Calculations on the Σ37 (610)[001] symmetric tilt grain boundary in fcc Ag with RPBE (remark: the same calculation in r2SCAN missed its lab check) yield a specific grain boundary energy of 0.418 J/m^2.
With HSE06, we obtain for B_{Si}–Ga_{Si} in diamond cubic elemental silicon (space group Fd-3m) (charge -1, spin 1/2, about C3v symmetry, nucleus: Si with 1 B at 2.05 Å and 3 Si at 2.39 to 2.40 Å, 2.05 Å from the atom with the most spin, mean of 3 alike) (remark: probably depends on the cell's size; rough, as it's sensitive to the k-mesh; the isotropic part lacks core polarization) an A_iso(²⁹Si) of 10.7 MHz and an anisotropic part b of the silicon-29 hyperfine interaction (where A∥ = a + 2b) of -1.48 MHz.
With DD-PBE0 on r2SCAN geometries, we obtain for an extra Cu atom in hydrogenated amorphous carbon (a-C:H) with 36% H (charge +1, Fermi level at mid-gap, mean over cells' lowest sites) (remark: not checked against measurements; the glass is a bond-switching model; the glass settled further in some cells) a dissolution energy with respect to a free Cu atom of -1.02 eV.
With r2SCAN, we obtain for F at the Σ3 (111)[1-10] symmetric tilt grain boundary of bcc W (one solute atom per 0.70 nm²) (remark: not checked against measurements) a ΔE_seg,FS from substitutional bulk W, solute in as-cleaved position, negative if bound of -6.49 eV.